r²SCAN-D4/SMD//B3LYP-D4 gives the reaction in which HCl cleaves the Ta–N bond of TaO(OH)2-NHTaO(OH)2, a model fragment of an oxidised tantalum nitride surface, in an aqueous medium (3 further explicit waters, etchant at 1 mol/L, its parts already together, a path on which the metal first binds the new group) (remark: this method missed its lab check; the metal has fewer neighbors than in many solids, so may react far more easily than its film; the metal may hold too few waters; ωB97M-V's barriers on metals are below measured ones; forms with a further bridge, which can be much lower, were left out) a ΔG‡ at 25 °C (maximum rise in G from the reactants or any prior minimum) of 47.3 kJ/mol and a base-10 logarithm of the per-bond Eyring rate in s⁻¹ at 25 °C and a pre-associated etchant concentration of 1 mol L⁻¹ of 4.5.
PBE0-D3(BJ)/SMD//B3LYP-D4 predicts that the aqueous oxidation of the Ge-H bond of GeH3-H by peracetic acid with HF (3 further explicit waters, etchant at 1 mol/L, its parts already together, one-step oxidation) (remark: this method missed its lab check; B3LYP-D4 and ωB97M-V disagree, so the saddle may be misplaced; ωB97M-V's barriers for Ge and SiGe are far above those from measured etch rates) has a ΔG‡ at 25 °C (maximum rise in G from the reactants or any prior minimum) of 104.4 kJ/mol and a base-10 logarithm of the per-bond Eyring rate in s⁻¹ at 25 °C and a pre-associated etchant concentration of 1 mol L⁻¹ of -5.5.
r²SCAN-D4/SMD//B3LYP-D4 predicts that the aqueous cleavage of the Si-N bond of Si(NH2)2(OH)-NHSiH3 (a cluster model of silicon nitride) by HF (no further explicit waters, etchant at 1 mol/L, associative path) (remark: this method missed its lab check; probably overstates the barrier, as another protonated group would leave first; ωB97M-V's Si-N barriers are far below those from measured etch rates) has a ΔG‡ at 25 °C (maximum rise in G from the reactants or any prior minimum) of 103.5 kJ/mol and a base-10 logarithm of the per-bond Eyring rate in s⁻¹ at 25 °C and an etchant concentration of 1 mol L⁻¹ of -5.3.
ωB97M-V/C-PCM//B3LYP-D4 predicts that the In-N bond cleavage of InF2(H2O)-NHIn(OH)2(H2O) by aqueous H2O2 on a path conserving the O-O bond of H2O2, with InF2(H2O)-NHIn(OH)2(H2O) a cluster model of InN (3 further explicit waters, etchant at 1 mol/L, a path on which the metal first binds the new group) (remark: this method missed its lab check; the metal has fewer neighbors than in many solids, so may react far more easily than its film; the metal may hold too few waters; ωB97M-V's barriers on metals are below measured ones; forms with a further bridge, which can be much lower, were left out) has a ΔG‡ at 25 °C (maximum rise in G from the reactants or any prior minimum) of 71.3 kJ/mol and a base-10 logarithm of the per-bond Eyring rate in s⁻¹ at 25 °C and an etchant concentration of 1 mol L⁻¹ of 0.3.
LC-ωPBE-D3(BJ)/SMD//B3LYP-D4 predicts that scission of the Sn-O linkage in Sn(CH3)(OH)2-OSn(OH)2CH3, a cluster model for a tin-oxo photoresist, by the H2PO4⁻ anion in water (3 further explicit waters, etchant at 1 mol/L, a path on which the metal first binds the new group) (remark: this method missed its lab check; rough, as its top isn't a saddle; the metal has fewer neighbors than in many solids, so may react far more easily than its film; the metal may hold too few waters; ωB97M-V's barriers on metals are below measured ones; forms with a further bridge, which can be much lower, were left out) has a ΔG‡ at 25 °C (maximum rise in G from the reactants or any prior minimum) of 23.5 kJ/mol and a base-10 logarithm of the per-bond Eyring rate in s⁻¹ at 25 °C and an etchant concentration of 1 mol L⁻¹ of 8.7.
r²SCAN-D4/SMD//B3LYP-D4 gives the aqueous HO2⁻ etch step that breaks the Ga-O bond of the Ga2O3 model cluster Ga(OH)2(H2O)-OGa(OH)2(H2O) but not the etchant's O-O bond (3 further explicit waters, etchant at 1 mol/L, a path on which the metal first binds the new group) (remark: this method missed its lab check; the metal has fewer neighbors than in many solids, so may react far more easily than its film; the metal may hold too few waters; ωB97M-V's barriers on metals are below measured ones; forms with a further bridge, which can be much lower, were left out) a ΔG‡ at 25 °C (maximum rise in G from the reactants or any prior minimum) of 35.2 kJ/mol and a base-10 logarithm of the per-bond Eyring rate in s⁻¹ at 25 °C and an etchant concentration of 1 mol L⁻¹ of 6.6.
PBE0-D3(BJ)/SMD//B3LYP-D4 predicts that the aqueous cleavage of the Si-O bond of Si(OH)3-OH by water (helped by NH4⁺) (3 further explicit waters, etchant at 1 mol/L, an alternative to the lowest path found, associative path) (remark: this method missed its lab check) has a ΔG‡ at 25 °C (maximum rise in G from the reactants or any prior minimum) of 85.7 kJ/mol.
ωB97M-V/C-PCM//B3LYP-D4 predicts that the aqueous cleavage of the Si-C bond of SiF3-CH2SiH3 (a cluster model of SiC or SiCO) by H3PO4 (3 further explicit waters, etchant at 1 mol/L, an alternative to the lowest path found, associative path) (remark: this method missed its lab check) has a ΔG‡ at 25 °C (maximum rise in G from the reactants or any prior minimum) of 166.1 kJ/mol.
ωB97M-V/SMD//B3LYP-D4 gives the aqueous cleavage of the Ti-O bond of Ti(OH)3-OTi(OH)3 (a cluster model of TiO2) by HF2⁻ (6 further explicit waters, etchant at 1 mol/L, a path on which the metal first binds the new group) (remark: this method missed its lab check; a lower path may exist; the metal has fewer neighbors than in many solids, so may react far more easily than its film; the metal may hold too few waters; ωB97M-V's barriers on metals are below measured ones; forms with a further bridge, which can be much lower, were left out) a ΔG‡ at 25 °C (maximum rise in G from the reactants or any prior minimum) of 33.1 kJ/mol and a base-10 logarithm of the per-bond Eyring rate in s⁻¹ at 25 °C and an etchant concentration of 1 mol L⁻¹ of 7.0.
r²SCAN-D4/SMD//B3LYP-D4 predicts that the splitting of Ge(OH)3-OGe(OH)3 (model cluster for GeO2) at its Ge–O bond by the HF2⁻ anion together with the NH4⁺ cation in aqueous medium (3 further explicit waters, etchant at 1 mol/L, its parts already together, associative path) (remark: this method missed its lab check) has a ΔG‡ at 25 °C (maximum rise in G from the reactants or any prior minimum) of 22.6 kJ/mol and a base-10 logarithm of the per-bond Eyring rate in s⁻¹ at 25 °C and a pre-associated etchant concentration of 1 mol L⁻¹ of 8.8.
PBE0-D3(BJ)/SMD//B3LYP-D4 gives the aqueous cleavage of the Si-O bond of Si(OH)3-OAl(OH)2(H2O) (a cluster model of a silicate of Al) by acid hydrolysis with H3O⁺ (3 further explicit waters, etchant at 1 mol/L, associative path) (remark: this method missed its lab check; the metal has fewer neighbors than in many solids, so may react far more easily than its film; the metal may hold too few waters; forms with a further bridge, which can be much lower, were left out) a ΔG‡ at 25 °C (maximum rise in G from the reactants or any prior minimum) of 70.6 kJ/mol and a base-10 logarithm of the per-bond Eyring rate in s⁻¹ at 25 °C and an etchant concentration of 1 mol L⁻¹ of 0.4.
LC-ωPBE-D3(BJ)/SMD//B3LYP-D4 gives the acid hydrolysis of the Si–F bond in Si(SiH3)3–F (a cluster model of halogen-etched silicon) by H3O⁺ in aqueous solution (6 further explicit waters, etchant at 1 mol/L, direct path with no adduct) (remark: this method missed its lab check; probably too high, as the hydronium must stay beside the bond) a ΔG‡ at 25 °C (maximum rise in G from the reactants or any prior minimum) of 54.3 kJ/mol and a base-10 logarithm of the per-bond Eyring rate in s⁻¹ at 25 °C and an etchant concentration of 1 mol L⁻¹ of 3.3.